First-principles data

| Crystal | Space group | Case | Functional | Remark | Result |
|---|---|---|---|---|---|
| β-Si3N4(10-10) with 4.5 NH2 and 4.5 NH per nm² | - | band of the symmetric N-H stretch of hydrogen-bonded NH2 bonded to Si (6 modes per cell) at the reacting site before the step N-H* + HfCl4 → N-HfCl3* + HCl, 1.3 nm² cell | GGA-PBEsol | not checked against measurements; rough, from few k-points | sum of the two in-plane components of the infrared intensity per cell 1700 km/mol |
| gaseous Hf(OMe)4(SMe2) | - | name: (dimethyl sulfide)tetramethoxohafnium | binary-encounter-Bethe (BEB) theory on Hartree-Fock orbitals with an ωB97M-V threshold | not checked against measurements | total electron-impact ionization cross section Q_ion(10 eV) 0.191 Å²; total electron-impact ionization cross section Q_ion(12 eV) 0.824 Å²; total electron-impact ionization cross section Q_ion(15 eV) 3.30 Å²; total electron-impact ionization cross section Q_ion(20 eV) 9.28 Å²; total electron-impact ionization cross section Q_ion(30 eV) 19.0 Å²; total electron-impact ionization cross section Q_ion(50 eV) 27.6 Å² |
| non-crystalline In–Ga–Zn oxide with [In]:[Ga]:[Zn] = 3:1:1 | - | Zn atom (bonded to 4 O at 1.87 to 1.98 Å), defect-free, quenched sample 8 | HSE06 on r2SCAN geometries | such values missed their lab check; a learned potential made the glass | ⁶⁷Zn quadrupolar coupling constant C_Q -15.3 MHz |
| S adatom on the stepped Ru(10-15) surface | - | 1.0 S atoms/nm², most stable site | RPBE on rescaled rev-vdW-DF2 geometries | the same calculation in rev-vdW-DF2 missed its lab check on pure metals | adsorption energy Ead of sulfur with μ_S = E(H2S) − E(H2) (gas-phase molecules, Ead < 0 exothermic) -2.28 eV |
| (101) surface of α-cristobalite SiO2 with 4.9 Q³ silanols per nm² | - | reaction Ga-O-H* + ZnEt2 → Ga-O-ZnEt* + C2H6 (next cycle's ligand exchange; following O-H* + GaMe3 → O-GaMe2* + CH4 and then O-GaMe2* + H2O → O-GaMe(OH)* + CH4 and then O-GaMe(OH)* + H2O → O-Ga(OH)2* + CH4; the grafted Ga is bonded to one O and one OH of the surface), 1.63 nm² cell | r2SCAN+rVV10 | the starting surface has a lower form; charges from the smooth valence density | Bader charge QB (reacting O, TS) -1.25 e; Bader charge QB (reacting H, TS) 0.44 e; Bader charge QB (reacting Zn, TS) 0.93 e; Bader charge QB (reacting C, TS) -0.39 e |
| anatase TiO2 | - | titanium-site aluminum adjacent to oxygen-site nitrogen (Al_Ti–N_O), charge +1, spin 1/2, about Cs symmetry, nucleus: O with 3 Ti at 1.92 to 1.99 Å, 3.68 Å from the atom with the most spin, mean of 2 alike | r2SCAN on HSE06 geometries | - | oxygen-17 quadrupole coupling constant (QCC) -0.95 MHz; Voronoi atomic spin population ρ 0.007 electrons |
| h-BN | - | nitrogen-site carbon adjacent to nitrogen-site carbon (C_N–C_N), at the measured lattice, charge -1, spin 1/2, about C2v symmetry | HSE06 | - | net spin magnetization summed over all B sites 0.18 electrons; net spin magnetization summed over all C sites 0.66 electrons; net spin magnetization summed over all N sites 0.16 electrons |
| amorphous indium gallium oxide with an atomic In:Ga ratio of 1:1 | - | O atom (bonded to 3 In and 1 Ga; 2.71 Å from the defect) at an O vacancy holding one H (charge -1; as H on metal; the missing O was bonded to 1 In and 3 Ga; nearest metals In at 1.5 Å, Ga at 1.7 Å, Ga at 2.1 Å, Ga at 2.7 Å and Ga at 3.0 Å) | r²SCAN | such values missed their lab check; a learned potential made the glass; metals trap two of the electrons, and in HSE06 such forms are almost never as stable as charge +1; includes a lasting rearrangement of the glass | ¹⁷O QCC (C_Q) -1.37 MHz; EFG asymmetry parameter η 0.39 |
| amorphous gallium zinc oxide with an atomic Ga:Zn ratio of 1:5 | - | Zn atom (bonded to 5 O and 1 H; to 5 O without the defect; 2.05 Å from the defect) at an O vacancy with one H 2.4 Å away (charge -1; as H on metal; the missing O was bonded to 4 Zn; the metals nearest to the vacant site are Zn at 1.6 Å, Zn at 1.6 Å, Zn at 1.8 Å, Zn at 2.3 Å and Zn at 3.2 Å) | r²SCAN | not checked against measurements; a learned potential made the glass; the structure isn't a minimum in HSE06; it may ionize in a larger cell; metals trap two of the electrons, and in HSE06 such forms are almost never as stable as charge +1; without the cell's charged background, about 0.2 eV higher per unit of positive charge; with the core hole its sign may differ | initial-state ΔBE(Zn 1s) vs. the Zn mean in the defect-free film 0.17 eV; Zn 1s binding energy shift in the initial-state approximation, relative to the same atom without the defect 0.06 eV |
| otherwise H-passivated Ge(110) surface | - | reaction SbCl3(g) → SbCl2* + Cl* (dissociative adsorption) at two bonded surface atoms (bare Ge and bare Ge), 1.36 nm² cell | r2SCAN+rVV10 | - | r(Sb-Ge), bond formed, in the product geometry 2.72 Å; r(Cl-Ge), bond formed, in the product geometry 2.23 Å |
| orthorhombic Hf0.5Zr0.5O2(100)/amorphous SiO2 stack | - | Hf atom (bonded to 6 O at 1.94 to 2.59 Å and 1 Si at 2.96 Å; 2.0 Å from the defect's centre; 1.3 Å into the orthorhombic Hf0.5Zr0.5O2 from the interface) at an O vacancy (charge 0; 0.4 Å into the orthorhombic Hf0.5Zr0.5O2 from the interface) in a stack | PBEsol ΔSCF on HSE06 geometries | atoms' shifts narrowly missed their lab check; one small model of the interface; the alloy is an ordered stand-in; the frozen core made Hf's shifts 21% too large in test molecules | Hf 4f core-level shift relative to the same atom in the defect-free structure -0.21 eV; initial-state term of ΔEB(Hf 4f) relative to the same atom in the defect-free model 0.00 eV; final-state component of the Hf 4f CLS vs. the same atom in the defect-free cell -0.21 eV |
| CaO:Be (rock salt, 2 Be_Ca in 16 f.u.) | - | one quasi-random cell, stress-free, space group P-1, pseudocubic axes a ≤ b ≤ c, single domain at 0 K and fixed strain | LDA | not checked against measurements | differential permittivity along c averaged over fields from −1 to +1 MV/cm 13.1; field-induced polarization at 1 MV/cm along the c axis 1.07 μC/cm²; energy-storage density W at E = 1 MV/cm (E ∥ c) 0.54 J/cm³ |
| pristine W(110) after an uptake of 7.1 H atoms nm⁻² | - | recoil ejection of W from the surface, kick along the outward normal to the W atom, which has 10 W-W and 3 W-H bonds to the surface and lies 1.07 Å below the highest atom, 0.85 nm² cell at 0 K, one trajectory after a recoil of 11.34 eV | r2SCAN molecular dynamics | - | attractive force drawing W back to the surface after 16.19 fs 3.67 eV/Å; attractive force drawing W back to the surface after 31.59 fs 3.40 eV/Å; attractive force drawing W back to the surface after 49.19 fs 3.67 eV/Å; attractive force drawing W back to the surface after 71.19 fs 3.86 eV/Å; attractive force drawing W back to the surface after 95.39 fs 2.62 eV/Å; attractive force drawing W back to the surface after 127.33 fs 1.91 eV/Å |
| vapor-phase conversion of Ti(CH3)Cl3 to Ti(N(CH3)2)Cl3 by ligand exchange with SiH3N(CH3)2 (byproduct SiH3CH3) | - | - | PBE0-D3(BJ)//ωB97X-D3(BJ) | not checked against measurements | enthalpy of activation at 298 K (singlet pathway, from separated reactants) 47.0 kJ mol⁻¹ |
| hexagonal Re | P6_3/mmc | isolated 3.11 nm thick (10-10) slab, 26 atomic layers, both faces Re-terminated and cut 0.80 Å above the next layer | PBEsol on rescaled r2SCAN geometries | this method missed its lab check on elements' work functions | work function 4.80 eV |
| Pd2Si | P-62m | interstitial Al | optB86b-vdW on r2SCAN geometries | not checked against measurements | dissolution energy of Al, referenced to bulk Al -0.63 eV |
| non-crystalline In–Ga–Zn oxide with [In]:[Ga]:[Zn] = 3:2:1 | - | In atom (with a share of the trapped electrons; neighbours O at 2.11, 2.13 and 2.18 Å; nearest metal In at 2.88 Å; 3.01 Å from the defect) at interstitial H (charge -1; as a hydroxyl; nearest metals Ga at 2.6 Å, In at 2.7 Å, In at 2.8 Å, In at 3.0 Å and In at 3.4 Å) | HSE06 ΔSCF on r2SCAN geometries | not checked against measurements; a learned potential made the glass; it may ionize in a larger cell; metals trap two of the electrons, and in HSE06 such forms are almost never as stable as charge +1; without the cell's charged background, about 0.2 eV higher per unit of positive charge | In 3d binding energy relative to the average for indium in the defect-free film -0.98 eV |
| non-crystalline In–Ga–Zn oxide with [In]:[Ga]:[Zn] = 1:4:1 | - | O atom (bonded to 2 Ga and 1 Zn; 2.58 Å from the defect) at interstitial H (charge -1; as a hydroxyl; nearest metals Ga at 2.5 Å, Zn at 2.5 Å, Ga at 2.5 Å, Ga at 2.5 Å and Ga at 2.7 Å) | LAK on r2SCAN geometries | such values missed their lab check; a learned potential made the glass; metals trap two of the electrons, and in HSE06 such forms are almost never as stable as charge +1; includes a lasting rearrangement of the glass | ¹⁷O QCC (C_Q) 4.95 MHz |
| wurtzite GaN | P63mc | Mn on Ga's site next to S on N's site, net spin 4 μB at charge +1 and 5 μB at charge 0, in a metastable form at charge +1 | HISS | such values missed their lab check | reorganisation energy λ for q = +1, starting at the q = 0 equilibrium geometry 0.72 eV; SHR in charge state +1, from the geometry of charge state 0 14; effective vibrational energy ħΩ of the charge +1 state along the +1/0 configuration coordinate 48 meV; reorganisation energy λ for q = 0, starting at the q = +1 equilibrium geometry 0.83 eV; SHR in charge state 0, from the geometry of charge state +1 16; effective vibrational energy ħΩ of the charge 0 state along the +1/0 configuration coordinate 48 meV |
| hydroxylated α-Al2O3(0001) surface with 15.3 bridging OH groups per nm² | - | C atom (in a molecule with no bond to the surface; bonded to 3 H and C; one of 3 alike) of intact adsorbed tBuCOOH, coverage 0.73 per nm² | r2SCAN ΔSCF on r2SCAN+rVV10 geometries | not checked against measurements | core-level C 1s binding-energy shift (relative to C bonded to 3 H and C in gaseous tBuCOOH, a mean over 3 such atoms) -0.85 eV; initial-state part of the C 1s shift (relative to C bonded to 3 H and C in gaseous tBuCOOH, a mean over 3 such atoms) -0.23 eV; final-state (screening) part of the C 1s shift (relative to C bonded to 3 H and C in gaseous tBuCOOH, a mean over 3 such atoms) -0.62 eV |
| HfF4(100) facet | - | ligand transfer F* + BF2Cl → Cl* + BF3, which hands Cl to a top Hf atom (originally bonded to 6 F), 1.52 nm² cell | RPBE//r2SCAN+rVV10 | r2SCAN+rVV10 missed its lab check on barriers | intrinsic activation energy (relative to the adsorbed reactant) -0.29 eV; transition state energy with respect to the separated reactants 0.38 eV; reverse activation energy from the adsorbed products -0.06 eV |
| cubic GaP | F-43m | nickel on the gallium site at the undissociated screw dislocation, Burgers vector 1/2⟨110⟩, line along ⟨110⟩, core structure: glide set, reconstructed with a double period, one defect per 15.4 Å of line | r²SCAN | - | shortest interatomic distance from Ni in the bulk crystal (charge state -1) 2.27 Å; q_Löwdin(Ni), bulk, defect charge -1 0.83 e; Hirshfeld μ(Ni), bulk site, charge state -1 1.23 Bohr magnetons |
| MoN(PF3)2* → MoN(PF3)* + PF3* on the Mo/N-terminated β-Mo2N(001) surface | - | - | harmonic transition-state theory on r2SCAN+rVV10//rev-vdW-DF2 | the same calculation in rev-vdW-DF2 missed its lab check on barriers; a ligand is bound by another atom than usual; the barrier may be too low, as DFT didn't follow the whole path; an earlier saddle may be higher | common logarithm of the rate constant of the back reaction in s⁻¹ per site, at 300 °C and unit coverages 4.1 |
| amorphous As2Se3 network | - | reaction Se-Se + HF → Se-F + H-Se of one molecule with one Se-Se bond, at one 2.35 Å bond picked for a low transition state, for a low product and as typical, with the attacked Se bonded to 1 Se and 1 As, and the leaving Se to 1 Se and 1 As at an angle of 101° to the bond | r2SCAN+rVV10 | a learned potential made the glass | calculated band gap Eg at Γ of the pristine host (no molecule present) 1.32 eV; calculated Γ-point band gap of the supercell in the pre-reaction complex 1.28 eV |
| argutite (GeO2) | - | germanium-site antimony adjacent to a vacant germanium site (Sb_Ge–Va_Ge), charge -2, spin 1/2, about C1 symmetry, nucleus: Sb with 6 O at 1.86 to 2.04 Å, part of the defect, 4.44 Å from the atom with the most spin | DD-PBE0 on HSE06 geometries | - | Voronoi atomic spin population ρ 0.000 electrons |
| amorphous In-Ga oxide (In:Ga = 1:2) | - | 19 non-hydroxyl O atoms (those within 4 Å of the defect) at an O vacancy holding two H (charge +2; as one H on metal and a hydroxyl; the missing O was bonded to 1 In and 2 Ga; nearest metals Ga at 1.9 Å, In at 2.2 Å, Ga at 2.5 Å, Ga at 2.8 Å and Ga at 3.6 Å) | r²SCAN | not checked against measurements; a learned potential made the glass; without the cell's charged background, about 0.2 eV higher per unit of positive charge | site-averaged initial-state O 1s CLBE shift relative to the same sites without the defect 0.19 eV |
| bare tetragonal SrTiO3(001), SrO-ended | - | ordered monolayer of the phosphonic acid C10H6F17O3P (R-PO(OH)2 → RPO3H* + H*, R = 1H,1H,2H,2H-perfluorodecyl, H* on a surface anion), 3.3 molecules per nm², 1 per cell | r2SCAN+rVV10 on rev-vdW-DF2 geometries | not checked against measurements; protons moved, so the layer isn't quite the equation's product; includes a rearrangement of the surface | reaction energy per molecule relative to the uncoated surface and gas-phase molecules (negative = favorable) -3.95 eV |
| beta-Ga2O3 | C2/m | gallium-site titanium (Ti_Ga), charge 0, spin 1/2, on the Ga site with 6 O at a mean 2.00 Å, about Cs symmetry, nucleus: Ti with 6 O at 1.96 to 2.14 Å, part of the defect and with the most spin | PBEsol on HSE06 geometries | transition-metal guests' couplings missed their lab check; the orbital term is left out, and may be large | ⁴⁷Ti anisotropic hyperfine coupling b (A∥ = a + 2b) 12.0 MHz |
| non-crystalline In–Ga–Zn oxide with [In]:[Ga]:[Zn] = 5:1:3 | - | hydroxyl's O at interstitial H (charge -1; with two electrons trapped on metals) | r2SCAN ΔSCF | a learned potential made the glass; most sites may ionize in a larger cell; some sites aren't minima in HSE06; most sites include a lasting rearrangement of the glass; most sites are probably less stable than at charge +1 | 1-standard-deviation spread of the O 1s XPS chemical shift over 26 sites 0.44 eV |
| Ta(110) with 3.3 F/nm² on the terrace | - | etch step *TaF3 + *F → TaF4(g) (the Ta is an adatom, and takes F from the terrace), 1.23 nm² cell | r2SCAN+rVV10 | not checked against measurements; a lower path may exist; the open-shell product is less sure | overall activation barrier including product desorption (maximum energy increase from any state to a subsequent one) 3.93 eV |
| bilayer of BiTeBr (Te-Bi-Br from the bottom) on BiTeBr (Br-Bi-Te from the bottom) sliding from AcB CaB to AcB AbC stacking | - | sites lettered from the bottom, anions in capitals | optB86b-vdW | not checked against measurements; sensitive to the choice of valence shells | interlayer binding energy 19.72 meV/Å^2; sliding barrier ΔE 26.64 meV per unit cell; areal sliding energy barrier 1.691 meV/Å^2; peak shear stress between the layers 351 MPa |
| initially clean Si(100)-p(2×2) with buckled dimers after adsorption of 6.8 S atoms per nm² | - | 1.18 nm² cell | r2SCAN+rVV10 | a rebuilt layer, which a real surface needn't reach; from a provisional projection | baseline mean ICOHP per surviving Si–Si back bond, prior to modification, surface Si that goes on to bond 2 added S -5.55 eV; final-state average ICOHP of the unbroken back bonds to Si of surface Si atoms having 2 added S neighbours -5.27 eV |